Computed values

At the RPBE level, Sn impurity at the Σ5 (310)[001] symmetric tilt grain boundary in face-centered cubic Ir (one impurity atom per 0.94 nm²) (remark: only its sign in r2SCAN was checked against measurements) shows a Rice-Wang strengthening energy per solute atom (positive = strengthening, negative = embrittling), solute in its most stable site on either fracture surface of -1.80 eV.
According to DFT-r2SCAN, an In atom (bonded to 5 O; 3.46 Å from the defect) at an O vacancy (charge +2; the missing O was bonded to 2 In and 1 Ga; nearest metals Ga at 1.8 Å, In at 2.4 Å, In at 2.6 Å, Zn at 3.2 Å and In at 3.5 Å) in amorphous In-Ga-Zn-O (In:Ga:Zn = 5:1:6) (remark: such values missed their lab check, which had only other elements; a learned potential made the glass) has a QCC C_Q for In-115 of 234 MHz and an electric-field-gradient (EFG) asymmetry η of 0.44.
According to ωB97M-V//r2SCAN+rVV10, the ligand transfer F* + BBr3 → Br* + BFBr2, which hands Br to a top Zn atom (originally bonded to 5 F) on (110) surface of ZnF2 (1.65 nm² surface cell) (remark: not checked against measurements) has a ΔE_ads before reaction (negative if bound) of -1.52 eV, a reaction energy from the separated reactants to the adsorbed products, before desorption of -1.32 eV and an energy change of reaction at infinite separation of reactants and products, using the lowest-energy form of the surface found of -1.16 eV.
At the r2SCAN on r2SCAN+rVV10 geometries level, an O atom (bonded to C, and to Hf of the surface; O-C 1.16 Å, O-surface Hf 2.50 Å) of intact adsorbed Co(CO)3(NO) on hydroxylated monoclinic HfO2 (-111) facet with 2.3 terminal OH and 2.3 μ-OH groups per nm² (surface coverage 0.76 nm⁻²) (remark: a bond of the surface opens) shows a Bader charge on O in the ground state of -1.23 e, a Bader charge of O with the core hole (hole charge included) of -0.74 e and a core-hole-induced increase in the adsorbate's Bader electron count (overestimates CT) of 0.19.
According to PBEsol + a Boltzmann size-effect model, orthorhombic HfAu3 in Pmmn (averaged over orientations, grain-boundary-free, specularity parameter 0, a shorter than b) (remark: not checked against measurements; its bulk resistivity comes from a calculation that missed its lab check) has an electrical resistivity as a 5 nm thin film at 295 K of 38.4 μΩ cm, an electrical resistivity as a 10 nm thin film at 295 K of 30.2 μΩ cm, an electrical resistivity as a 20 nm thin film at 295 K of 25.9 μΩ cm and an electrical resistivity as a 50 nm thin film at 295 K of 23.4 μΩ cm.
At the HSE06 on r2SCAN geometries level, an O atom (bonded to 2 In, 1 Ga and 1 Zn; 2.59 Å from the defect) at an O vacancy holding two H (charge 0; as two H on metals; the missing O was bonded to 2 In, 1 Ga and 1 Zn; nearest metals Zn at 2.1 Å, Ga at 2.1 Å, In at 2.2 Å, In at 2.3 Å and In at 3.4 Å) in amorphous In-Ga-Zn-O (In:Ga:Zn = 5:1:3) (remark: such values missed their lab check; a learned potential made the glass) shows a ¹⁷O NMR quadrupolar coupling parameter C_Q of 2.50 MHz.
At the HSE06 ΔSCF on r2SCAN geometries level, an Au_{Ti} center in tetragonal SrTiO3 in I4/mcm (charge -3, atom: O with 1 Ti at 1.86 Å, 1 Au at 1.98 Å and 2 Sr at 2.36 to 2.45 Å, 2.0 Å from the defect) (remark: such values missed their lab check) shows an O 1s XPS chemical shift vs. the equivalent site in the defect-free crystal of 0.05 eV and an O 1s core-level binding energy shift relative to the average over O sites in the perfect crystal of 0.05 eV.
At the DFT-PBEsol level, Er-doped polar orthorhombic ZrO2 (Pca2₁) with Er on 6.25% of cation sites and charge-compensating vacancies on 1.56% of O sites ((001) film, equibiaxial strain -2%, one SQS realization (Zr30Er2O63), lowest unconstrained path found for polarization switching in 32 f.u.) (remark: not checked against measurements) shows a switching barrier Eb of 23.2 meV per formula unit.
According to DD-r2SCAN, C on O's site in hexagonal La2O3 in P-3m1 (net spin 1 μB at charge +1 and 2 μB at charge 0, in a metastable form at charge 0) (remark: one charge is never the lowest (negative U); such values missed their lab check) has an E(q = +1, Req of q = 0) − E(q = +1, Req of q = +1) of 1.20 eV, a S (q = +1, from the q = 0 geometry) of 49, a ħΩ (charge +1, +1/0 configuration coordinate) of 20 meV and a ħΩ (charge 0, +1/0 configuration coordinate) of 20 meV.
At the DD-PBE0 on HSE06 geometries level, Ni_{i}–S_{Si} in Si (charge +1, spin 1/2, about C1 symmetry, nucleus: Ni with 1 S at 2.22 Å and 5 Si at 2.28 to 2.57 Å, part of the defect and with the most spin) shows a net unpaired spin inside the atomic Voronoi polyhedron of 0.192 electrons.
According to r2SCAN+rVV10, an N atom (bonded to 2 C and Si, and to Cu of the surface) of intact adsorbed SiH2(NEt2)2 on bare Cu(111) (coverage 0.67 per nm²) has a shortest N-C bond distance of 1.48 Å, a largest bonded N–C distance of 1.49 Å, a bonded N–Si distance of 1.79 Å, a N(adsorbate)-Cu(surface) bond distance of 2.24 Å and a height h above the top non-H atom of the adsorbate-free slab of 2.4 Å.
According to PBEsol on r2SCAN geometries, Nb on Si's site in Pd2Si in P-62m (the lowest of the inequivalent sites, rich limits set by the pure elements or spontaneous vacancies, ignoring other compounds) (remark: not checked against measurements) has a solution energy of Nb under Pd-rich conditions, relative to bulk Nb of -0.01 eV and a solution energy of Nb under Si-rich conditions, relative to bulk Nb of 2.29 eV.